| compound | system | functional | remark | net Bader charge of the zinc atom under attack [e] | Bader charge of the leaving oxygen [e] |
|---|---|---|---|---|---|
| non-crystalline InGaZnO4 | reaction Zn-O + H2 → Zn-H + H-O of one molecule with one Zn-O bond, at one 2.05 Å bond picked for a low transition state, with the attacked Zn bonded to 4 O, and the leaving O to 2 Ga and 2 Zn at angles of 99°, 113° and 126° to the bond, before the molecule comes | r2SCAN+rVV10 | a learned potential made the glass | 1.31 | -1.29 |